Ba3Cu2Al7 (R-3m); DFT (r2SCAN); interband part of Im ε(ω) at a photon energy of 3 eV: 13; interband part of Im ε(ω) at a photon energy of 5 eV: 4.9
Ca2YMg6 (P6/mmm); DFT (r2SCAN); abs. cross section per particle volume (small sphere in water, 400–700 nm): 29 μm²/μm³; abs. cross section per particle volume (small sphere in water, 700–1350 nm): 5.0 μm²/μm³
BiRhBr6 (C2); r2SCAN+rVV10 shifted to the HSE06 gap; static index of refraction (electronic only): 2.30; optical dielectric constant: 5.31; n(589 nm): 2.47; long-wavelength Δn: 0.077; optical anisotropy Δn (589 nm): 0.093; direct absorption edge (α = 1 μm⁻¹): 2.54 eV
KSrMoCl6 (P-31c); r2SCAN+U+rVV10; magnetic moment per atom: 0.33 μ_B/atom